Relaxed structures from a DFT study of Ru at the coincidence interface of Cu(111) with O-terminated α-Al2O3(0001)

They can include metastable forms and reference structures, such as a clean host or a free molecule. Learned potentials proposed many of the starting structures, and made any amorphous part.

A slab (Al32Cu90O60), relaxed in r2SCAN with the first 33 atoms held:
182
Lattice="8.8491 2.1896 0 -6.3208 6.5688 0 0 0 36.83" pbc="T T F"
Al 1.896 1.819 15.084
Al 6.302 2.927 15.069
Al -1.266 5.081 15.069
Al 3.181 6.208 15.069
Al -0.605 2.545 15.293
Al 3.775 3.622 15.293
Al -3.803 5.859 15.293
Al 0.632 6.928 15.314
O 2.903 0.744 16.211
O 0.462 1.484 16.211
O 2.323 3.228 16.211
O 4.885 2.6 16.274
O -0.275 4.017 16.274
O 6.787 4.305 16.273
O -2.702 4.812 16.273
O 4.131 5.099 16.273
O 3.607 7.599 16.274
O 7.2 1.836 16.356
O 1.787 5.976 16.356
O -0.77 6.404 16.356
Cu 5.689 5.469 17.374
Cu 0.541 5.309 17.663
Cu 2.08 7.659 17.663
Cu -0.724 7.817 17.663
Cu 7.022 3.241 17.867
Cu 3.093 5.428 17.867
Cu -1.898 5.547 17.867
Cu 0.682 1.07 17.967
Cu 3.152 1.141 17.967
Cu -0.692 3.242 17.968
Cu 1.855 3.245 17.967
Cu 4.423 3.349 17.968
Cu -4.363 5.435 17.968
O -3.717 4.334 6.498
O 4.138 5.764 7.09
O -0.111 5.978 7.245
O 0.678 1.385 7.349
O -0.789 3.369 7.272
O 3.118 3.211 7.376
O 1.3 5.551 7.428
O -4.463 6.942 7.357
O 0.825 8.274 7.449
O -1.96 2.46 7.488
O 4.543 2.614 7.469
O -2.943 5.09 7.49
Al 6.335 3.03 8.122
Al 2.841 6.123 8.248
Al 2.048 1.954 8.284
Al -1.261 4.922 8.252
Al 0.494 7.05 8.675
Al -0.567 2.43 8.819
Al -3.872 5.899 8.849
Al 3.883 3.585 8.969
O 0.989 2.91 9.516
O -2.222 6.159 9.515
O 2.163 7.228 9.52
O 5.421 4.006 9.583
O 2.784 4.835 9.562
O 4.498 6.565 9.631
O 5.855 1.594 9.674
O 3.26 2.112 9.691
O 7.699 3.22 9.66
O -1.606 3.739 9.666
O 0.093 5.467 9.655
O 1.493 0.487 9.776
Al -3.138 3.328 10.53
Al 1.254 4.404 10.527
Al -1.887 7.624 10.58
Al 2.509 8.733 10.559
Al 6.323 2.909 10.941
Al -1.232 5.105 10.945
Al 3.184 6.213 10.945
Al 1.89 1.796 11.012
O -2.187 2.271 11.835
O 4.815 2.453 11.843
O 2.251 3.375 11.804
O -0.086 4.031 11.837
O -2.766 4.653 11.816
O 4.327 5.122 11.806
O 1.668 5.741 11.813
O 1.156 8.4 11.842
O 0.368 1.359 11.855
O -0.919 6.632 11.86
O -3.247 7.306 11.862
O 3.488 7.73 11.853
Al -0.641 2.555 12.737
Al 3.795 3.647 12.731
Al -3.795 5.828 12.739
Al 0.637 6.923 12.738
Al 8.843 2.192 13.208
Al 1.269 4.367 13.193
Al 5.692 5.463 13.181
Al -1.899 7.656 13.216
O 3.371 2.294 14.024
O 0.75 2.866 14.025
O -1.606 3.583 14.047
O -4.197 4.47 14.043
O 2.824 4.699 14.038
O -4.758 6.869 14.027
O -1.065 1.185 14.055
O 5.17 3.974 14.052
O 0.236 5.565 14.072
O -2.396 6.144 14.059
O 2.011 7.26 14.08
O -0.345 7.955 14.082
Cu 0.632 6.927 19.705
Cu -1.93 2.522 19.895
Cu 5.696 2.53 19.897
Cu 8.221 2.515 19.904
Cu -3.122 4.721 19.895
Cu -0.62 4.751 19.899
Cu 1.865 4.752 19.905
Cu 4.419 4.779 19.895
Cu -1.868 6.946 19.903
Cu 3.142 6.93 19.9
Cu 0.618 2.537 19.979
Cu 3.157 2.567 19.977
Cu -4.407 6.923 19.978
Cu 6.945 1.793 21.935
Cu -0.615 6.193 21.937
Cu 1.882 6.208 21.94
Cu -0.648 1.792 21.989
Cu 1.895 1.815 22.024
Cu 4.424 1.812 21.984
Cu -1.889 3.986 21.959
Cu 0.627 4.004 21.993
Cu 3.148 4.026 21.987
Cu 5.671 3.998 21.957
Cu -5.689 6.192 21.988
Cu -3.138 6.187 21.984
Cu 4.429 6.205 21.96
Cu -0.641 3.253 24.047
Cu 4.404 3.274 24.033
Cu 6.934 3.257 24.025
Cu -1.888 5.444 24.022
Cu -4.419 5.463 24.038
Cu 0.627 5.463 24.03
Cu 3.146 5.478 24.029
Cu 5.678 5.452 24.027
Cu -0.637 7.642 24.018
Cu 1.89 7.657 24.023
Cu 0.631 1.079 24.061
Cu 3.162 1.077 24.052
Cu 1.885 3.279 24.064
Cu -1.929 2.515 26.104
Cu 0.621 2.533 26.134
Cu 3.134 2.532 26.11
Cu 5.648 2.533 26.075
Cu 8.211 2.552 26.097
Cu -3.16 4.704 26.091
Cu -0.629 4.702 26.097
Cu 1.884 4.747 26.114
Cu 4.388 4.732 26.091
Cu -4.41 6.907 26.12
Cu -1.89 6.881 26.081
Cu 0.639 6.932 26.075
Cu 3.165 6.938 26.092
Cu 4.365 1.692 28.117
Cu 6.889 1.883 28.101
Cu -0.532 6.162 28.111
Cu 1.857 1.752 28.193
Cu -0.699 1.851 28.185
Cu -1.883 3.969 28.16
Cu 0.679 3.999 28.189
Cu 3.116 3.957 28.168
Cu 5.559 3.975 28.158
Cu -3.115 6.095 28.171
Cu -5.713 6.237 28.163
Cu 4.409 6.188 28.174
Cu 1.939 6.274 28.159
Cu 0.251 1.046 30.234
Cu 2.049 3.045 30.229
Cu -0.552 3.618 30.227
Cu -3.055 4.504 30.215
Cu 4.088 4.785 30.215
Cu 1.216 5.425 30.241
Cu -3.619 7.143 30.245
Cu 3.273 7.192 30.217
Cu 4.692 2.348 30.329
Cu 6.651 3.939 30.253
Cu -1.264 6.318 30.318
Cu 0.832 7.917 30.354

A slab (Al32Cu89O60Ru, net moment 0.1 μB), relaxed in r2SCAN with the first 33 atoms held:
182
Lattice="8.8491 2.1896 0 -6.3208 6.5688 0 0 0 36.83" pbc="T T F"
Al 1.896 1.819 15.084
Al 6.302 2.927 15.069
Al -1.266 5.081 15.069
Al 3.181 6.208 15.069
Al -0.605 2.545 15.293
Al 3.775 3.622 15.293
Al -3.803 5.859 15.293
Al 0.632 6.928 15.314
O 2.903 0.744 16.211
O 0.462 1.484 16.211
O 2.323 3.228 16.211
O 4.885 2.6 16.274
O -0.275 4.017 16.274
O 6.787 4.305 16.273
O -2.702 4.812 16.273
O 4.131 5.099 16.273
O 3.607 7.599 16.274
O 7.2 1.836 16.356
O 1.787 5.976 16.356
O -0.77 6.404 16.356
Cu 5.689 5.469 17.374
Cu 0.541 5.309 17.663
Cu 2.08 7.659 17.663
Cu -0.724 7.817 17.663
Cu 7.022 3.241 17.867
Cu 3.093 5.428 17.867
Cu -1.898 5.547 17.867
Cu 0.682 1.07 17.967
Cu 3.152 1.141 17.967
Cu -0.692 3.242 17.968
Cu 1.855 3.245 17.967
Cu 4.423 3.349 17.968
Cu -4.363 5.435 17.968
O -3.735 4.315 6.509
O 4.147 5.717 7.129
O -0.131 6.001 7.248
O -0.786 3.372 7.271
O 0.675 1.38 7.35
O 3.118 3.188 7.37
O 1.283 5.568 7.412
O -4.47 6.932 7.357
O 0.824 8.277 7.447
O -1.952 2.455 7.48
O 4.545 2.61 7.471
O -2.952 5.08 7.491
Al 6.328 3.037 8.137
Al -1.273 4.922 8.248
Al 2.825 6.116 8.237
Al 2.046 1.939 8.292
Al 0.49 7.043 8.685
Al -0.566 2.432 8.816
Al -3.875 5.89 8.849
Al 3.879 3.592 8.959
O 0.989 2.909 9.517
O -2.223 6.16 9.513
O 2.163 7.232 9.508
O 5.417 4.006 9.584
O 2.778 4.837 9.555
O 4.5 6.568 9.645
O 5.853 1.597 9.669
O 3.261 2.117 9.692
O 7.696 3.217 9.65
O -1.608 3.738 9.664
O 0.093 5.466 9.653
O 1.495 0.49 9.773
Al -3.138 3.328 10.532
Al 1.253 4.403 10.528
Al -1.889 7.625 10.579
Al 2.51 8.734 10.557
Al 6.321 2.91 10.944
Al -1.233 5.104 10.944
Al 3.187 6.213 10.945
Al 1.891 1.798 11.014
O -2.186 2.271 11.833
O 4.815 2.453 11.842
O 2.251 3.376 11.803
O -0.086 4.032 11.836
O -2.764 4.653 11.818
O 4.327 5.121 11.806
O 1.669 5.742 11.808
O 1.155 8.399 11.837
O 0.366 1.36 11.85
O -0.918 6.633 11.856
O -3.247 7.305 11.861
O 3.487 7.732 11.851
Al -0.64 2.555 12.737
Al 3.795 3.646 12.732
Al -3.796 5.828 12.739
Al 0.637 6.923 12.738
Al 8.843 2.192 13.208
Al 1.269 4.367 13.194
Al 5.692 5.463 13.182
Al -1.899 7.655 13.216
O 3.371 2.294 14.022
O 0.75 2.865 14.023
O -1.606 3.583 14.046
O -4.197 4.47 14.042
O 2.825 4.699 14.036
O -4.758 6.869 14.025
O -1.065 1.185 14.052
O 5.17 3.974 14.05
O 0.236 5.565 14.07
O -2.396 6.143 14.057
O 2.011 7.26 14.078
O -0.345 7.956 14.079
Cu 0.632 6.928 19.708
Cu -1.93 2.523 19.895
Cu 5.696 2.531 19.902
Cu 8.22 2.516 19.904
Cu -3.122 4.722 19.896
Cu -0.62 4.753 19.9
Cu 1.867 4.752 19.904
Cu 4.418 4.778 19.897
Cu -1.868 6.948 19.904
Cu 3.142 6.93 19.898
Cu 0.619 2.537 19.978
Cu 3.159 2.566 19.979
Cu -4.406 6.921 19.976
Cu 6.946 1.8 21.942
Cu -0.612 6.199 21.941
Cu 1.883 6.21 21.94
Cu -0.649 1.799 21.986
Cu 1.897 1.813 22.021
Cu 4.429 1.815 21.993
Cu -1.888 3.993 21.959
Cu 0.632 4.007 21.989
Cu 3.151 4.025 21.99
Cu 5.671 4.006 21.962
Cu -5.691 6.193 21.985
Cu -3.136 6.19 21.986
Cu 4.427 6.209 21.96
Cu 0.62 1.08 24.049
Cu -0.639 3.269 24.038
Cu 4.415 3.276 24.046
Cu 6.935 3.272 24.029
Cu -4.422 5.469 24.035
Cu -1.883 5.459 24.027
Cu 0.635 5.462 24.03
Cu 3.151 5.47 24.028
Cu 5.679 5.471 24.028
Cu -0.624 7.647 24.034
Cu 1.89 7.651 24.028
Cu 3.169 1.078 24.054
Cu 1.89 3.266 24.055
Cu 0.596 2.533 26.113
Cu 3.148 2.535 26.116
Cu 5.684 2.532 26.103
Cu 8.187 2.533 26.091
Cu -1.924 2.555 26.097
Cu -0.631 4.726 26.104
Cu 1.891 4.703 26.104
Cu 4.418 4.741 26.097
Cu -3.148 4.758 26.094
Cu -4.431 6.937 26.097
Cu -1.872 6.922 26.107
Cu 0.647 6.893 26.101
Cu 3.17 6.914 26.083
Cu 1.992 6.126 28.141
Cu -5.713 6.192 28.096
Cu -0.743 1.76 28.157
Cu 4.383 1.814 28.165
Cu 1.795 1.865 28.177
Cu -1.898 4.039 28.189
Cu 0.601 3.98 28.194
Cu 3.198 4.019 28.166
Cu 5.686 3.963 28.151
Cu -0.605 6.156 28.192
Cu 4.516 6.249 28.154
Cu -3.173 6.297 28.151
Cu 0.61 8.261 28.168
Ru 4.461 3.254 30.224
Cu -0.604 4.712 30.23
Cu 2.69 1.289 30.291
Cu 0.223 2.169 30.267
Cu 7.055 2.685 30.306
Cu -2.488 2.869 30.252
Cu 1.929 3.962 30.26
Cu -3.184 5.248 30.258
Cu 3.643 5.759 30.291
Cu 1.183 6.691 30.27
Cu -1.214 7.294 30.261
Cu -5.628 6.158 30.421

A slab (Al32Cu89O60Ru, net moment 0.4 μB), relaxed in r2SCAN with the first 33 atoms held:
182
Lattice="8.8491 2.1896 0 -6.3208 6.5688 0 0 0 36.83" pbc="T T F"
Al 1.896 1.819 15.084
Al 6.302 2.927 15.069
Al -1.266 5.081 15.069
Al 3.181 6.208 15.069
Al -0.605 2.545 15.293
Al 3.775 3.622 15.293
Al -3.803 5.859 15.293
Al 0.632 6.928 15.314
O 2.903 0.744 16.211
O 0.462 1.484 16.211
O 2.323 3.228 16.211
O 4.885 2.6 16.274
O -0.275 4.017 16.274
O 6.787 4.305 16.273
O -2.702 4.812 16.273
O 4.131 5.099 16.273
O 3.607 7.599 16.274
O 7.2 1.836 16.356
O 1.787 5.976 16.356
O -0.77 6.404 16.356
Cu 5.689 5.469 17.374
Cu 0.541 5.309 17.663
Cu 2.08 7.659 17.663
Cu -0.724 7.817 17.663
Cu 7.022 3.241 17.867
Cu 3.093 5.428 17.867
Cu -1.898 5.547 17.867
Cu 0.682 1.07 17.967
Cu 3.152 1.141 17.967
Cu -0.692 3.242 17.968
Cu 1.855 3.245 17.967
Cu 4.423 3.349 17.968
Cu -4.363 5.435 17.968
O -3.736 4.314 6.509
O 4.147 5.716 7.129
O -0.131 6.001 7.248
O -0.787 3.372 7.271
O 0.675 1.38 7.351
O 3.118 3.189 7.37
O 1.282 5.567 7.412
O -4.469 6.933 7.357
O 0.824 8.277 7.447
O -1.952 2.454 7.48
O 4.545 2.61 7.471
O -2.952 5.079 7.491
Al 6.329 3.037 8.137
Al -1.273 4.922 8.248
Al 2.825 6.116 8.236
Al 2.046 1.94 8.291
Al 0.49 7.043 8.685
Al -0.565 2.432 8.816
Al -3.875 5.891 8.849
Al 3.879 3.592 8.959
O 0.989 2.909 9.517
O -2.223 6.16 9.512
O 2.163 7.232 9.508
O 5.417 4.006 9.584
O 2.778 4.837 9.555
O 4.5 6.568 9.646
O 5.853 1.597 9.669
O 3.261 2.117 9.691
O 7.696 3.217 9.65
O -1.607 3.738 9.664
O 0.093 5.466 9.653
O 1.494 0.49 9.773
Al -3.138 3.328 10.532
Al 1.253 4.403 10.528
Al -1.889 7.625 10.579
Al 2.51 8.734 10.557
Al 6.321 2.91 10.944
Al -1.233 5.104 10.944
Al 3.187 6.213 10.944
Al 1.891 1.798 11.013
O -2.186 2.271 11.833
O 4.815 2.453 11.842
O 2.251 3.376 11.803
O -0.086 4.032 11.836
O -2.764 4.653 11.818
O 4.327 5.121 11.806
O 1.669 5.742 11.808
O 1.155 8.399 11.836
O 0.366 1.36 11.85
O -0.918 6.633 11.856
O -3.247 7.305 11.861
O 3.487 7.731 11.85
Al -0.64 2.555 12.737
Al 3.795 3.646 12.732
Al -3.796 5.828 12.739
Al 0.637 6.923 12.738
Al 8.843 2.192 13.208
Al 1.269 4.367 13.194
Al 5.692 5.463 13.182
Al -1.899 7.655 13.216
O 3.371 2.294 14.022
O 0.75 2.865 14.023
O -1.606 3.583 14.046
O -4.197 4.47 14.042
O 2.824 4.699 14.036
O -4.758 6.869 14.025
O -1.065 1.185 14.052
O 5.17 3.974 14.05
O 0.236 5.565 14.07
O -2.396 6.143 14.057
O 2.011 7.26 14.077
O -0.345 7.956 14.079
Cu 0.634 6.929 19.708
Cu -1.93 2.524 19.895
Cu 5.696 2.531 19.902
Cu 8.22 2.517 19.906
Cu -3.122 4.722 19.894
Cu -0.618 4.753 19.9
Cu 1.868 4.752 19.906
Cu 4.42 4.78 19.893
Cu -1.865 6.947 19.903
Cu 3.142 6.932 19.899
Cu 0.617 2.54 19.978
Cu 3.16 2.565 19.977
Cu -4.406 6.923 19.975
Cu 6.946 1.8 21.947
Cu -0.608 6.2 21.943
Cu 1.886 6.213 21.943
Cu -0.652 1.802 21.988
Cu 1.895 1.816 22.017
Cu 4.429 1.811 21.992
Cu -1.887 3.996 21.958
Cu 0.633 4.011 21.993
Cu 3.156 4.025 21.986
Cu 5.673 4.004 21.961
Cu -5.691 6.197 21.985
Cu -3.135 6.19 21.979
Cu 4.428 6.206 21.954
Cu 0.614 1.091 24.043
Cu 3.162 1.073 24.05
Cu -0.638 3.283 24.045
Cu 1.893 3.275 24.049
Cu 4.419 3.263 24.044
Cu 6.934 3.269 24.036
Cu -4.422 5.465 24.018
Cu -1.879 5.465 24.025
Cu 0.641 5.473 24.041
Cu 3.158 5.468 24.025
Cu 5.685 5.463 24.021
Cu -0.626 7.645 24.047
Cu 1.89 7.657 24.037
Cu 3.135 2.524 26.107
Cu 5.679 2.535 26.12
Cu 8.197 2.546 26.101
Cu -1.901 2.551 26.098
Cu 0.614 2.561 26.104
Cu -3.151 4.733 26.056
Cu 1.906 4.72 26.098
Cu 4.429 4.704 26.088
Cu -0.613 4.766 26.121
Cu -4.466 6.923 26.071
Cu -1.893 6.923 26.118
Cu 0.643 6.923 26.139
Cu 3.175 6.905 26.077
Cu -1.862 4.069 28.133
Cu -5.755 6.09 28.143
Cu 4.495 6.125 28.101
Cu -3.273 6.206 28.073
Cu -0.626 1.826 28.157
Cu 1.806 1.777 28.171
Cu 6.945 1.846 28.188
Cu 4.35 1.857 28.174
Cu 0.65 4.02 28.207
Cu 3.187 3.967 28.165
Cu 5.763 4.017 28.189
Cu 1.951 6.123 28.153
Ru -0.656 6.274 28.361
Cu 0.422 2.643 30.238
Cu 7.21 3.223 30.235
Cu 2.145 4.659 30.235
Cu 1.595 7.315 30.19
Cu 1.183 0.3 30.273
Cu 5.445 1.411 30.266
Cu 2.948 2.116 30.254
Cu -2.411 3.408 30.31
Cu 4.597 3.951 30.271
Cu -2.622 6.014 30.295
Cu 4.001 6.563 30.341
Cu -0.347 4.971 30.38

A slab (Al32Cu90O60), relaxed in r2SCAN with the first 33 atoms held:
182
Lattice="8.8491 2.1896 0 -6.3208 6.5688 0 0 0 36.83" pbc="T T F"
Al 1.896 1.819 15.084
Al 6.302 2.927 15.069
Al -1.266 5.081 15.069
Al 3.181 6.208 15.069
Al -0.605 2.545 15.293
Al 3.775 3.622 15.293
Al -3.803 5.859 15.293
Al 0.632 6.928 15.314
O 2.903 0.744 16.211
O 0.462 1.484 16.211
O 2.323 3.228 16.211
O 4.885 2.6 16.274
O -0.275 4.017 16.274
O 6.787 4.305 16.273
O -2.702 4.812 16.273
O 4.131 5.099 16.273
O 3.607 7.599 16.274
O 7.2 1.836 16.356
O 1.787 5.976 16.356
O -0.77 6.404 16.356
Cu 5.689 5.469 17.374
Cu 0.541 5.309 17.663
Cu 2.08 7.659 17.663
Cu -0.724 7.817 17.663
Cu 7.022 3.241 17.867
Cu 3.093 5.428 17.867
Cu -1.898 5.547 17.867
Cu 0.682 1.07 17.967
Cu 3.152 1.141 17.967
Cu -0.692 3.242 17.968
Cu 1.855 3.245 17.967
Cu 4.423 3.349 17.968
Cu -4.363 5.435 17.968
O -3.718 4.334 6.498
O 4.138 5.764 7.091
O -0.111 5.979 7.246
O 0.677 1.385 7.349
O -0.789 3.369 7.272
O 3.117 3.211 7.376
O 1.299 5.551 7.427
O -4.463 6.942 7.357
O 0.825 8.275 7.449
O -1.96 2.461 7.487
O 4.543 2.614 7.468
O -2.944 5.09 7.49
Al 6.335 3.03 8.122
Al 2.84 6.123 8.248
Al 2.048 1.954 8.284
Al -1.262 4.922 8.252
Al 0.494 7.05 8.675
Al -0.567 2.43 8.819
Al -3.872 5.898 8.85
Al 3.883 3.585 8.969
O 0.989 2.91 9.517
O -2.222 6.159 9.515
O 2.163 7.228 9.519
O 5.421 4.006 9.583
O 2.784 4.835 9.562
O 4.498 6.565 9.631
O 5.855 1.594 9.674
O 3.26 2.112 9.69
O 7.698 3.22 9.66
O -1.606 3.739 9.665
O 0.093 5.467 9.655
O 1.492 0.487 9.776
Al -3.138 3.328 10.53
Al 1.254 4.404 10.527
Al -1.887 7.624 10.58
Al 2.509 8.733 10.559
Al 6.323 2.909 10.941
Al -1.232 5.105 10.945
Al 3.184 6.213 10.945
Al 1.89 1.796 11.012
O -2.187 2.271 11.835
O 4.815 2.453 11.843
O 2.251 3.375 11.804
O -0.086 4.031 11.837
O -2.766 4.653 11.816
O 4.327 5.122 11.806
O 1.668 5.741 11.812
O 1.156 8.4 11.842
O 0.368 1.359 11.855
O -0.919 6.632 11.86
O -3.247 7.306 11.862
O 3.488 7.73 11.853
Al -0.641 2.555 12.737
Al 3.795 3.647 12.731
Al -3.796 5.828 12.739
Al 0.637 6.923 12.738
Al 8.843 2.192 13.208
Al 1.269 4.367 13.193
Al 5.692 5.463 13.181
Al -1.899 7.656 13.216
O 3.371 2.294 14.024
O 0.75 2.866 14.025
O -1.606 3.583 14.047
O -4.197 4.47 14.043
O 2.824 4.699 14.038
O -4.758 6.869 14.027
O -1.065 1.185 14.055
O 5.17 3.974 14.052
O 0.236 5.565 14.072
O -2.396 6.144 14.059
O 2.011 7.26 14.08
O -0.345 7.955 14.082
Cu 0.633 6.928 19.708
Cu -1.93 2.523 19.895
Cu 5.696 2.53 19.902
Cu 8.22 2.515 19.904
Cu -3.121 4.722 19.893
Cu -0.619 4.753 19.9
Cu 1.867 4.751 19.905
Cu 4.42 4.779 19.894
Cu -1.866 6.947 19.906
Cu 3.142 6.931 19.897
Cu 0.619 2.537 19.978
Cu 3.16 2.565 19.978
Cu -4.406 6.921 19.976
Cu 6.945 1.798 21.944
Cu -0.609 6.198 21.944
Cu 1.886 6.209 21.938
Cu -0.651 1.797 21.985
Cu 1.897 1.81 22.019
Cu 4.428 1.811 21.995
Cu -1.887 3.993 21.958
Cu 0.633 4.005 21.989
Cu 3.153 4.021 21.987
Cu 5.671 4.002 21.962
Cu -5.691 6.191 21.983
Cu -3.135 6.188 21.984
Cu 4.43 6.206 21.954
Cu 0.615 1.079 24.046
Cu -0.638 3.27 24.038
Cu 4.414 3.268 24.049
Cu 6.93 3.271 24.035
Cu -4.424 5.464 24.026
Cu -1.878 5.462 24.026
Cu 0.642 5.464 24.031
Cu 3.157 5.467 24.019
Cu 5.684 5.467 24.024
Cu -0.629 7.647 24.044
Cu 1.887 7.653 24.026
Cu 3.162 1.073 24.057
Cu 1.893 3.264 24.052
Cu 0.608 2.531 26.105
Cu 3.147 2.519 26.126
Cu 5.678 2.537 26.124
Cu 8.178 2.54 26.094
Cu -1.908 2.561 26.101
Cu -0.614 4.732 26.099
Cu 1.907 4.698 26.091
Cu 4.431 4.725 26.088
Cu -3.144 4.756 26.073
Cu -4.457 6.918 26.093
Cu -1.89 6.924 26.116
Cu 0.642 6.903 26.107
Cu 3.157 6.904 26.069
Cu -5.791 6.127 28.107
Cu 1.947 6.071 28.137
Cu 4.496 6.227 28.088
Cu -3.239 6.283 28.143
Cu 6.917 1.716 28.185
Cu -0.688 1.795 28.169
Cu 1.809 1.806 28.176
Cu 4.409 1.829 28.196
Cu 0.645 3.965 28.179
Cu 3.243 3.981 28.165
Cu 5.741 4.013 28.173
Cu -1.878 4.085 28.168
Cu -0.645 6.182 28.172
Cu 2.994 1.515 30.232
Cu 0.436 2.395 30.226
Cu 7.353 2.84 30.243
Cu -2.271 2.995 30.247
Cu 4.645 3.43 30.228
Cu 2.103 4.32 30.226
Cu -0.359 4.879 30.222
Cu -0.849 7.506 30.226
Cu -2.789 5.461 30.286
Cu -5.186 6.425 30.336
Cu 1.621 6.971 30.271
Cu 3.999 5.977 30.351

A slab (Al32Cu89O60Ru, net moment 0.4 μB), relaxed in r2SCAN with the first 33 atoms held:
182
Lattice="8.8491 2.1896 0 -6.3208 6.5688 0 0 0 36.83" pbc="T T F"
Al 1.896 1.819 15.084
Al 6.302 2.927 15.069
Al -1.266 5.081 15.069
Al 3.181 6.208 15.069
Al -0.605 2.545 15.293
Al 3.775 3.622 15.293
Al -3.803 5.859 15.293
Al 0.632 6.928 15.314
O 2.903 0.744 16.211
O 0.462 1.484 16.211
O 2.323 3.228 16.211
O 4.885 2.6 16.274
O -0.275 4.017 16.274
O 6.787 4.305 16.273
O -2.702 4.812 16.273
O 4.131 5.099 16.273
O 3.607 7.599 16.274
O 7.2 1.836 16.356
O 1.787 5.976 16.356
O -0.77 6.404 16.356
Cu 5.689 5.469 17.374
Cu 0.541 5.309 17.663
Cu 2.08 7.659 17.663
Cu -0.724 7.817 17.663
Cu 7.022 3.241 17.867
Cu 3.093 5.428 17.867
Cu -1.898 5.547 17.867
Cu 0.682 1.07 17.967
Cu 3.152 1.141 17.967
Cu -0.692 3.242 17.968
Cu 1.855 3.245 17.967
Cu 4.423 3.349 17.968
Cu -4.363 5.435 17.968
O -3.736 4.314 6.509
O 4.148 5.716 7.131
O -0.132 6.001 7.248
O -0.787 3.373 7.271
O 0.675 1.38 7.35
O 3.118 3.187 7.37
O 1.282 5.568 7.411
O -4.47 6.931 7.357
O 0.824 8.277 7.447
O -1.952 2.454 7.48
O 4.545 2.609 7.471
O -2.952 5.08 7.491
Al 6.329 3.037 8.137
Al -1.274 4.922 8.248
Al 2.824 6.116 8.236
Al 2.046 1.939 8.292
Al 0.489 7.043 8.685
Al -0.566 2.432 8.816
Al -3.875 5.89 8.849
Al 3.879 3.592 8.959
O 0.989 2.909 9.517
O -2.223 6.16 9.512
O 2.163 7.232 9.507
O 5.417 4.006 9.584
O 2.778 4.837 9.555
O 4.5 6.568 9.646
O 5.853 1.597 9.669
O 3.261 2.117 9.692
O 7.696 3.217 9.65
O -1.608 3.738 9.664
O 0.093 5.465 9.653
O 1.495 0.49 9.773
Al -3.138 3.328 10.532
Al 1.253 4.403 10.528
Al -1.889 7.625 10.579
Al 2.51 8.734 10.557
Al 6.321 2.91 10.944
Al -1.233 5.104 10.944
Al 3.187 6.213 10.945
Al 1.891 1.798 11.014
O -2.186 2.271 11.833
O 4.815 2.453 11.842
O 2.251 3.376 11.803
O -0.086 4.032 11.836
O -2.764 4.653 11.818
O 4.327 5.121 11.806
O 1.669 5.742 11.808
O 1.155 8.399 11.836
O 0.366 1.36 11.85
O -0.918 6.633 11.856
O -3.247 7.305 11.861
O 3.487 7.732 11.85
Al -0.64 2.555 12.737
Al 3.795 3.646 12.732
Al -3.796 5.828 12.739
Al 0.637 6.923 12.738
Al 8.843 2.192 13.208
Al 1.269 4.367 13.194
Al 5.692 5.463 13.183
Al -1.899 7.655 13.216
O 3.371 2.294 14.022
O 0.75 2.865 14.023
O -1.605 3.583 14.046
O -4.197 4.47 14.042
O 2.825 4.699 14.036
O -4.758 6.869 14.025
O -1.065 1.185 14.052
O 5.17 3.974 14.05
O 0.236 5.565 14.07
O -2.396 6.143 14.057
O 2.011 7.26 14.078
O -0.344 7.956 14.079
Cu 0.633 6.928 19.711
Cu -1.93 2.522 19.894
Cu 5.697 2.529 19.901
Cu 8.219 2.515 19.906
Cu -3.121 4.721 19.893
Cu -0.618 4.753 19.897
Cu 1.868 4.753 19.905
Cu 4.419 4.779 19.893
Cu -1.867 6.946 19.905
Cu 3.142 6.932 19.899
Cu 0.618 2.538 19.978
Cu 3.158 2.564 19.978
Cu -4.407 6.922 19.978
Cu 6.944 1.796 21.947
Cu -0.612 6.195 21.943
Cu 1.887 6.213 21.945
Cu -0.648 1.798 21.988
Cu 1.894 1.814 22.023
Cu 4.426 1.809 21.99
Cu -1.883 3.992 21.954
Cu 0.634 4.011 21.989
Cu 3.154 4.026 21.985
Cu 5.672 4.001 21.956
Cu -5.694 6.195 21.99
Cu -3.139 6.188 21.985
Cu 4.43 6.209 21.953
Cu -0.628 3.272 24.035
Cu 1.899 3.276 24.049
Cu 4.418 3.26 24.029
Cu 6.938 3.263 24.034
Cu -4.431 5.467 24.035
Cu -1.884 5.455 24.022
Cu 0.646 5.472 24.036
Cu 3.163 5.478 24.027
Cu 5.687 5.462 24.007
Cu -0.632 7.638 24.039
Cu 1.888 7.66 24.047
Cu 0.617 1.083 24.061
Cu 3.153 1.068 24.058
Cu 3.149 2.515 26.104
Cu 5.685 2.523 26.099
Cu 8.201 2.548 26.14
Cu -1.895 2.559 26.072
Cu 0.634 2.555 26.105
Cu -3.166 4.735 26.056
Cu -0.611 4.749 26.092
Cu 1.92 4.719 26.101
Cu 4.436 4.697 26.057
Cu -4.468 6.916 26.13
Cu -1.907 6.907 26.107
Cu 0.635 6.916 26.12
Cu 3.15 6.921 26.114
Cu 5.799 3.993 28.137
Cu -1.88 4.09 28.099
Cu 4.458 6.083 28.067
Cu -3.245 6.179 28.14
Cu 1.861 1.813 28.21
Cu 4.398 1.807 28.162
Cu 6.915 1.784 28.188
Cu -0.611 1.889 28.153
Cu 3.228 3.938 28.168
Cu 0.643 4.04 28.169
Cu 1.888 6.1 28.17
Cu -0.691 6.245 28.195
Ru -5.76 6.123 28.362
Cu 3.157 2.293 30.244
Cu 0.543 2.789 30.238
Cu 7.382 3.174 30.189
Cu -0.733 7.892 30.241
Cu -2.037 3.446 30.338
Cu 4.805 4.125 30.265
Cu 2.344 4.747 30.25
Cu -0.071 5.263 30.278
Cu -2.417 6.051 30.325
Cu 4.287 6.74 30.29
Cu 1.716 7.267 30.264
Cu 1.509 0.476 30.39
